DFT results

Formula, Space group, Method, B_0 [GPa]
Cd3Nb, Pm-3m, PET-OMat-S (machine-learned potential), 107